1. CuBSSe in Cc: r²SCAN bulk modulus 109 GPa
2. IrNbHf2O8 in Cmm2: GGA-PBEsol bulk modulus 237 GPa